[LAK on r²SCAN geometries] underdense amorphous InGaZnO4 of density 5.24 g/cm³, Ga atom (bonded to 5 O; 3.88 Å from the defect) at an O vacancy holding one H (charge -1; as H on metal; the missing O was bonded to 1 In, 1 Ga and 1 Zn; nearest metals Zn at 1.6 Å, Ga at 2.1 Å, In at 2.7 Å, In at 3.6 Å and In at 3.7 Å) (remark: such values missed their lab check; a learned potential made the glass; metals trap two of the electrons, and in HSE06 such forms are almost never as stable as charge +1; includes a lasting rearrangement of the glass): C_Q(⁷¹Ga) = -9.1 MHz